r²SCAN gives Cu4CaP2(10-11) surface (space group R-3m) an E_vac − EF of 3.9 eV.
r²SCAN predicts that Fe6LiGe6 (space group P6/mmm) has a largest atomic magnetic moment of 2.39 μ_B, a μ_0M_s of 0.00 T, a Fermi-level spin polarization magnitude of 0.00 % and a min(E_non-FM) − EFM of -37 meV per magnetic atom.